Calculated properties

crystal  symmetry  theory  computed min. direct gap [eV]
LiAg3HfSe4  P-43m, #215  DD-r2SCANH  3.064